Calculated properties

compound; space group; case; method; remark; surface energy γ [J m-2]
La5Au2; C2/c; (312) surface; r2SCAN; perhaps lowered by a distortion; 0.84